First-principles data

Calculations on one impact of a neutral 5 eV H atom on bare monoclinic HfO2(-111) (incident along the normal, on a line that passes 0.80 Å from O 1.2 Å below the top and 1.59 Å from Hf 1.2 Å below the top, slab at 0 K, depths below the host's highest atom, negative above it) with r2SCAN molecular dynamics (remark: the total energy wasn't well conserved; one trajectory, not a mean) yield a gain in potential energy (at 0.3 fs) of -0.05 eV, a gain in potential energy (at 2.3 fs) of -0.10 eV, a gain in potential energy (at 4.3 fs) of -0.13 eV, a gain in potential energy (at 6.3 fs) of 0.07 eV, a gain in potential energy (at 8.5 fs) of 1.00 eV and a gain in potential energy (at 11.7 fs) of 2.98 eV.